First-principles data

At the DFT (r2SCAN) level, Cl_N at the (111) CTB with a cation twin plane in NZr [No. 225] (remark: not checked against measurements; the reference site may not be converged) shows a segregation energy at the site closest to the fault plane (negative = bound) of -0.112 eV and a change in fault energy per 1% of sites, estimated for a dilute random solid solution of 7.3 mJ/m². According to RPBE on r2SCAN geometries, nickel on a titanium site at an I2-type (0001) stacking fault in Ti [No. 194] (remark: not checked against measurements) has a segregation energy at the site closest to the fault plane (negative = bound) of -0.070 eV and an E_seg at the most stable site near the fault, negative for binding of -0.145 eV.